C₆H₅AsN₂S₂ [P1̄, triclinic] was studied in r2SCAN+rVV10, where its average electron effective mass equals 2.60 m0.
Within DFT (r2SCAN), CeCs₂Te₃O₁₂ [R3̄m, rhombohedral] is found to have an average electron effective mass of 1.80 m0.
Within r2SCAN+rVV10, Zr₇Cs₃BCl₂₀ [R3̄c, rhombohedral] is found to have an average electron effective mass of 18.00 m0.
Within r2SCAN+rVV10, BaNa₆Br₈ [Fm3̄m, cubic] is found to have an average electron effective mass of 0.34 m0.
CuCaRbCl₄ [P2₁/m, monoclinic] was studied in r2SCAN+rVV10, where its average electron effective mass equals 0.46 m0.
C₅H₃CdN₅O₂ [P2₁/c, monoclinic] was studied in r2SCAN+rVV10, where its average electron effective mass equals 9.40 m0.
ZnSmCsTe₃ [Cmcm, orthorhombic] was studied in r2SCAN+rVV10, where its average electron effective mass equals 0.55 m0.
Within DFT (r2SCAN), LaCaNS [R3m, rhombohedral] is found to have an average electron effective mass of 0.64 m0.
Within r2SCAN+rVV10, YCs₂P₂S₇ [C2, monoclinic] is found to have an average electron effective mass of 1.10 m0.
NpCuTl₂Cl₈ [P2/m, monoclinic] was studied in r2SCAN+rVV10, where its average electron effective mass equals 1.90 m0.
Within r2SCAN+rVV10, InMgF₃ [C2/m, monoclinic] is found to have an average electron effective mass of 0.73 m0.
Within DFT (r2SCAN), Li₆OF₄ [Cmcm, orthorhombic] is found to have an average electron effective mass of 1.10 m0.
SrLiRbCl₄ [P2₁/m, monoclinic] was studied in r2SCAN+rVV10, where its average electron effective mass equals 0.46 m0.
NaAcC₂O₆ [Pmc2₁, orthorhombic] was studied in DFT (r2SCAN), where its average electron effective mass equals 0.90 m0.
InAsSe3 [C2/m] was studied in r2SCAN+rVV10, where its average electron effective mass equals 0.28 m0.
Mg₂CaN₂ [P3̄m1, trigonal] was studied in DFT (r2SCAN), where its average electron effective mass equals 0.26 m0.